First-principles data

- Sr2CuAl7 (P-4m2), interstitial O: r²SCAN interstitial oxygen binding energy 4.36 eV, lattice volume expansion due to a single oxygen interstitial 8.3 Å³, change in total magnetization of the cell upon insertion of one O atom 0.00 μ_B